Calculated properties

At the r2SCAN level, an O atom (bonded to 4 Zn; 3.03 Å from the defect) at interstitial H (charge +1; as a hydroxyl; nearest metals Zn at 2.2 Å, Zn at 2.3 Å, Zn at 2.5 Å, Zn at 2.8 Å and Zn at 2.9 Å) in amorphous indium-zinc oxide (1:5 In:Zn) (remark: such values missed their lab check; a learned potential made the glass) shows a C_Q(¹⁷O) of 3.12 MHz and an EFG tensor asymmetry of 0.61.
At the rev-vdW-DF2 level, the band of the skeletal bend at N bonded to two C and two W (mixed with the rock of CH3 bonded to N; the highest in wavenumber of 3 such; one mode per cell) at the reacting site after the step SiMe3(NMe2) → SiMe3* + NMe2* on W(110) with no preadsorbed species (1.1 nm² surface cell) (remark: such values missed their lab check in r2SCAN+rVV10; the product may have lower forms) shows a harmonic vibrational frequency of 506 cm-1.
According to HSE06, the complex formed by a substitutional C impurity at the O site and a substitutional La impurity at the Hf site in monoclinic hafnium oxide in P2₁/c, no. 14 (charge state 0, total spin 1/2, O site with CN = 4 (avg. O–Hf 2.20 Å), point group ≈ C1) has a total spin population on the C atoms of 0.59 electrons, a total spin population on the Hf atoms of 0.08 electrons, a total spin population on the La atoms of 0.03 electrons and a total spin population on the O atoms of 0.30 electrons.
According to rev-vdW-DF2//r2SCAN+rVV10, the reaction As4(g) → As4* (adsorption of a growth species) on bare InAs(110) (1.57 nm² supercell) (remark: not checked against measurements) has an adsorbate binding energy E_b (negative if bound) of -0.73 eV.
At the LAK on r2SCAN geometries level, an O atom (bonded to 1 In and 2 Ga; to 1 In, 2 Ga and 1 Zn without the defect; 3.91 Å from the defect) at an O vacancy (charge +2; the missing O was bonded to 2 Ga and 1 Zn; nearest metals Ga at 2.0 Å, Ga at 2.3 Å, Ga at 2.6 Å, Zn at 2.7 Å and In at 3.4 Å) in amorphous oxide with a metal composition of In:Ga:Zn = 1:4:1 (remark: such values missed their lab check; a learned potential made the glass; includes a lasting rearrangement of the glass) shows a C_Q(¹⁷O) of 4.03 MHz.
According to r2SCAN, Ar bound to the Si vacancy in titanium monosilicide in Pnma, no. 62 (Ar with 5 Ti and 2 Si neighbors) has a minimum Ar-Ti distance of 2.27 Å, a minimum Ar-Si distance of 2.91 Å and an Ar offset from the closest perfect-lattice Si position (a vacancy) of 0.71 Å.
According to r2SCAN, an O atom (bonded to 4 In; 3.99 Å from the defect) at an O vacancy holding one H (charge +1; as H on metal; the missing O was bonded to 2 In and 1 Ga; nearest metals Ga at 1.8 Å, In at 2.1 Å, In at 2.6 Å, In at 3.2 Å and In at 3.7 Å) in amorphous oxide with a metal composition of In:Ga:Zn = 3:1:1 (remark: not checked against measurements; a learned potential made the glass; without the cell's charged background, about 0.2 eV higher per unit of positive charge; with the core hole its sign may differ) has a ΔE_B(O 1s, initial state) with respect to the pristine-film O average of 0.50 eV and an initial-state chemical shift of the O 1s XPS binding energy from the same atom's defect-free value of 0.08 eV.
At the r2SCAN+rVV10 level, a surface N atom (bonded to H and Ti, and to N of the adsorbate; 1.1 Å above the adsorbate-free surface's top heavy atom) beside adsorbed atomic N on TiN(111), with a full layer of NH in the places of the next N (coverage 1.08 per nm²) (remark: an idealized termination; a bond of the surface opens) shows an internuclear distance of the nitrogen-hydrogen bond of 1.03 Å, an internuclear distance of the nitrogen-titanium bond of 2.14 Å and a d(N_surf–N_ads) of 1.36 Å.
At the r2SCAN level, an O atom (bonded to 2 In and 1 Zn; 3.63 Å from the defect) at an O vacancy holding two H (charge 0; as two H on metals; the missing O was bonded to 3 In; nearest metals In at 2.0 Å, In at 2.3 Å, In at 2.5 Å, Zn at 2.9 Å and In at 3.4 Å) in amorphous indium-zinc oxide (5:1 In:Zn) (remark: not checked against measurements; a learned potential made the glass; with the core hole its sign may differ) shows a ΔE_B(O 1s, initial state) with respect to the pristine-film O average of 0.01 eV and an initial-state chemical shift of the O 1s XPS binding energy from the same atom's defect-free value of -0.27 eV.
At the PBEsol level, interfacial diffusion of O along the Ti-terminated Al(111)–TiN(111) coincidence boundary (13:12 surface unit cells, twist angle 16.1°, in-plane strain in TiN of -1.7% and -1.7%) (remark: the same calculation in r2SCAN missed its lab check; an idealized interface) shows an energy of O in the substitutional position above its ground-state configuration there of 0.53 eV and an energy of O in the interstitial position above its ground-state configuration there of 0.00 eV.
According to HSE06 on r2SCAN geometries, a Zn atom (bonded to 4 O; 3.20 Å from the defect) at an O vacancy holding two H (charge 0; as two H on metals; the missing O was bonded to 3 Ga; nearest metals Ga at 1.7 Å, Ga at 1.9 Å, Ga at 2.1 Å, Zn at 2.9 Å and Ga at 3.0 Å) in amorphous Ga-Zn oxide (Ga:Zn = 5:1) (remark: such values missed their lab check; a learned potential made the glass) has a ⁶⁷Zn quadrupolar coupling constant C_Q of -23.8 MHz.
According to rev-vdW-DF2//r2SCAN+rVV10, the reaction Fe(hfac)* + 2 F* → Fe vacancy + FeF2(hfac)(g) at a top Fe atom (originally bonded to 5 F) on FeF₃(011̄2) surface at its five-coordinated site (1.33 nm² supercell) (remark: not checked against measurements) has an etch product desorption energy of 3.70 eV.
According to transition-state theory with Eckart tunneling on PW6B95-D3(BJ)//ωB97X-D3(BJ), the gas-phase abstraction Cu(P(CH3)3)(acac) + Cl → Cu(CH3C(O)CHC(CH2)O)(P(CH3)3) + HCl (acac: acetylacetonate) (remark: not checked against measurements; overstated, as the saddle lies below the reactants; the pair may be trapped as a complex) has a log₁₀[k_∞(100 °C)/(cm³ molec⁻¹ s⁻¹)] of -9.4, a log₁₀[k_∞(200 °C)/(cm³ molec⁻¹ s⁻¹)] of -9.4, a log₁₀[k_∞(300 °C)/(cm³ molec⁻¹ s⁻¹)] of -9.4 and a log₁₀[k_∞(400 °C)/(cm³ molec⁻¹ s⁻¹)] of -9.6.
At the DD-r2SCAN level, the complex formed by S on a lattice site and Te on a lattice site in silicon-I (overall spin moment 0 μB when the defect charge is +2, 1 μB when it is +1) shows a configuration coordinate displacement ΔQ for the +2/+1 transition of 0.54 amu^½ Å and a maximum ionic displacement between the +2 and +1 charge states of 0.03 Å.
At the r2SCAN level, an O vacancy with one H 3.2 Å away (charge 0; as H on metal; the missing O was bonded to 4 In; the metals nearest to the vacant site are In at 1.9 Å, In at 2.0 Å, In at 2.4 Å, In at 3.8 Å and In at 3.8 Å) in amorphous indium-gallium oxide (3:1 In:Ga) (remark: not checked against measurements; a learned potential made the glass; it may ionize in a larger cell; this form is never the stable one in HSE06) shows a standard deviation of the complete electron paramagnetic resonance line shape from hyperfine coupling to indium, gallium and hydrogen nuclei of 408.7 mT, an RMS field spread σ_B of the whole In, Ga and H EPR hyperfine pattern about its center of gravity (largest single-nucleus contribution excluded) of 64.0 mT and a participation ratio (PR) of the spin density as a fraction of a roughly 180-atom cell of 0.061.
At the harmonic transition-state theory on rev-vdW-DF2 level, the reaction Zr(N(CH3)2)3(Cp)* → Zr(CH3NCH2)(N(CH3)2)2(Cp)* + H* on Al-terminated D023-ZrAl3(110) (remark: this method missed its lab check on barriers) shows a log10 of the forward rate coefficient in s⁻¹ at 200 °C of 5.8, a log10 of the forward rate coefficient in s⁻¹ at 300 °C of 6.8, a log10 of the forward rate coefficient in s⁻¹ at 400 °C of 7.6, a log₁₀(k_−1/s⁻¹), reverse step, per site with θ = 1 for each reacting adsorbate, T = 300 °C of 1.9 and a log10 of the reactive sticking coefficient at 300 °C of -1.0.
According to ωB97M-V/SMD//B3LYP-D4 with no outer waters and a literature proton hydration energy, the aqueous equilibrium [Ce(C4H4O6)(H2O)6]²⁺ ⇌ [Ce(C4H4O6)(OH)(H2O)4]⁺ + H2O + H⁺ (ligand, in any protonation state: L-tartrate) (remark: this method missed its lab check; the method's mean absolute error on like measurements is 4.1 log units) has an ionisation constant pKa at 25 °C of -3.7 and a standard Gibbs free energy of reaction at 25 °C of -21.3 kJ/mol.
According to r2SCAN on r2SCAN+rVV10 geometries, a C atom (bonded to 2 C and 2 Co) of intact adsorbed dicobalt hexacarbonyl tert-butylacetylene on bare, unpassivated (1̄11) surface of the monoclinic polymorph of ZrO₂ (0.75 nm⁻² coverage) (remark: at best metastable, as a reacted form is lower; less sure, as electrons probably drifted into a level that the hole pulls down) has a Bader charge of C with the core hole (hole charge included) of -1.19 e and an adsorbate's uptake of Bader electrons in response to core ionisation (overstates the charge transfer) of 0.15.
At the rev-vdW-DF2 level, Al(CH₃)₃_ads on rhodium (100) shows a vibrational zero-point energy change accompanying adsorption of 0.03 eV, a Bader charge on the adsorbate (net) of 0.95 e, a Δφ on adsorption at 1.16 nm² per adsorbate of -0.95 eV and a maximum harmonic vibrational wavenumber of the adsorbate of 3037 cm-1.
At the PBEsol on r2SCAN geometries level, an extra Co atom in amorphous La2O3 (charge 0, mean over cells' lowest sites) (remark: not checked against measurements; a learned potential made the glass; an electronic state is unsure; charge or spin leaves the guest in some cells; the glass settled further in some cells) shows a solution energy with bulk cobalt as the reference state of 1.50 eV and a solution energy with a gas-phase Co atom as reference of -4.32 eV.
According to optB86b-vdW, a bilayer of GaSe-type GaInS2 (S-Ga-In-S from the bottom) sliding from AbbA BccB to AbbA CaaC stacking (sites lettered from the bottom, anions in capitals) (remark: not checked against measurements; this method probably binds layers somewhat too strongly) has an interlayer binding energy (in AbbA BccB stacking) of 19.26 meV/Å², a sliding barrier (out of AbbA BccB stacking) of 17.98 meV per unit cell, a sliding barrier per area (out of AbbA BccB stacking) of 1.497 meV/Å² and a sliding barrier (out of AbbA CaaC stacking) of 14.05 meV per unit cell.
At the LAK on r2SCAN geometries level, an O atom (neighbours Ga at 1.85 Å (which has 4 O), Ga at 1.88 Å (3 O), Ga at 1.90 Å (5 O); 5.4 Å from the defect) at an O vacancy holding one H (charge 0; as H on metal; the missing O was bonded to 3 Ga; nearest metals Ga at 2.0 Å, Ga at 2.1 Å, Ga at 2.1 Å, Ga at 3.0 Å and Ga at 3.2 Å) in Ga₂O₃ (amorphous) (remark: a learned potential made the glass; this form is never the stable one in HSE06) shows a s-projected atomic spin population (PAW sphere) of 0.005 electrons and a p contribution to the atom's net spin in its projector augmented-wave (PAW) sphere of 0.050 electrons.
According to r2SCAN+rVV10, tetragonal (P42/nmc) ZrO2 with Mg on 3.12% of the cation sites, compensating vacancies on 1.56% of the O sites and uncompensated vacancies on 1.56% of the O sites (stress-free, one quasi-random Zr31MgO62 cell) (remark: this method missed its lab check) has an energy relative to the polar o-phase (Pca2_1) of 11.8 meV per formula unit.
At the optB88-vdW//rev-vdW-DF2 level, adsorbed (CH₃)₂NNH₂ on Ru(0001) with preadsorbed NH at 9.8 per nm² (supercell area of 1.02 nm²) (remark: the same calculation in rev-vdW-DF2 missed its lab check on clean surfaces; it binds differently on the clean surface) shows a ΔΔE_ads vs. clean surface (positive = weaker binding) of 1.06 eV.
According to HSE06 on r2SCAN geometries, an O atom (bonded to 3 Ga; 3.03 Å from the defect) at interstitial H (charge -1; as a hydroxyl; nearest metals Ga at 2.4 Å, Ga at 2.5 Å, Ga at 2.6 Å, Ga at 2.8 Å and Zn at 3.0 Å) in amorphous Ga-Zn oxide (Ga:Zn = 2:1) (remark: such values missed their lab check; a learned potential made the glass; metals trap two of the electrons; includes a lasting rearrangement of the glass) has a C_Q(¹⁷O) of 6.03 MHz.
According to r2SCAN on r2SCAN+rVV10 geometries, 2H-MoS2 (P63/mmc) with Tc on 4.17% of the Mo sites (7.7×10²⁰ cm⁻³) (bulk layered crystal, periodic array of neutral dopants, at the undoped r2SCAN+rVV10 lattice, site symmetry mm2, no spin-orbit coupling) (remark: not checked against measurements; another form is close in energy, and other methods may prefer it) has a calculated mean height above the valence band edge of the majority-spin impurity band in the forbidden gap of 0.65 eV, a calculated offset from the valence band maximum to the bottom of the majority-spin in-gap dopant band of 0.48 eV, a calculated E_top − E_VBM of the majority-spin in-gap impurity band of 0.73 eV, a majority-spin in-gap impurity band (IB) filling factor of 99 %, a Tc site-projected character of the majority-spin impurity band (IB) within the bandgap of 30 % and a combined contribution of the sites adjacent to the Tc dopant to the spin-majority defect band in the gap of 15 %.
According to r2SCAN, Hf on La's site next to Sr on La's site in hexagonal La2O3 in P-3m1 (charge -2, on the O site with 4 La at 2.37 to 2.45 Å) has a La Bader charge (one atom, 5.0 Å from the defect center) of 2.07 e, a La Bader charge (one atom, 5.1 Å from the defect center) of 2.08 e, an O Bader charge (one atom, 5.2 Å from the defect center) of -1.39 e and a La Bader charge (one atom, 5.4 Å from the defect center) of 2.08 e.
According to r2SCAN, oxygen vacancy in amorphous SnO₂ (E_F at the CBM, referenced to ½O₂) (remark: a learned potential made the glass; not checked against measurements; some of its traps are shallow in r2SCAN, and may ionise in a larger cell; at some sites another trap is over 1 eV lower) has a formation energy standard deviation among defect sites, charge 0 of 1.01 eV.
At the r2SCAN ΔSCF level, a Zn atom (neighbours O at 1.86, 1.94, 1.97 and 2.06 Å; nearest metal In at 2.96 Å; 2.44 Å from the defect) at interstitial H (charge +1; as a hydroxyl; nearest metals Zn at 2.4 Å, Zn at 2.4 Å, Zn at 2.6 Å, Zn at 2.6 Å and In at 2.6 Å) in amorphous indium-zinc oxide (1:3 In:Zn) (remark: not checked against measurements; a learned potential made the glass; without the cell's charged background, about 0.2 eV higher per unit of positive charge) shows a Zn 2p core-level binding energy shift relative to the Zn average in the defect-free film of 0.11 eV.
According to DD-PBE0 on HSE06 geometries, the complex formed by a substitutional N impurity at the O site and interstitial Cu in alpha-alumina in R3̄c, no. 167 (charge -1, spin 1/2, about C1 symmetry, nucleus: Cu with 1 N at 1.93 Å, 3 O at 2.01 to 2.29 Å and 2 Al at 2.12 to 2.25 Å, part of the defect, 2.12 Å from the atom with the most spin) (remark: this charge is never the stable one) has a spin-up minus spin-down electron count in the atom's Voronoi cell of 0.243 electrons.
According to binary-encounter-Bethe (BEB) theory on G0W0 levels//ωB97X-D3(BJ), gaseous MnMe (name: methylmanganese) (remark: not checked against measurements; a ground state's spin is unsure) has a Maxwellian-averaged ionization rate coefficient at an electron temperature of 2 eV of 8.2e-16 m³/s, a Maxwellian-averaged ionization rate coefficient at an electron temperature of 3 eV of 4e-15 m³/s, a Maxwellian-averaged ionization rate coefficient at an electron temperature of 5 eV of 1.7e-14 m³/s and a Maxwellian-averaged ionization rate coefficient at an electron temperature of 10 eV of 6.7e-14 m³/s.
According to RPBE//rev-vdW-DF2, adsorbed NH₃ on Sc–Si-terminated ScSi(010) (lattice constants ordered c < a < b) (remark: the same calculation in rev-vdW-DF2 missed its lab check) has an E_ad (negative = bound) of -0.64 eV.